DFT results

CuGe4HfZr in Cmcm; r²SCAN; unscreened plasma energy of free electrons 3.63 eV; least unscreened plasma energy over polarisations 2.25 eV; lowest plasmon 17.95 eV; sunlight absorbed by an opaque piece 42 %; daylight through a 10 nm film 19 %; width of hyperbolic range 0.00 eV